Simulation summary

Within HSE06, the (010) monoclinic AlGa<sub>2</sub>B<sub>2</sub>As<sub>5</sub> surface (space group Cm, #8) (3.7 Å thick film) is found to have a theoretical direct gap E<sub>g</sub>,dir of 2.195 eV.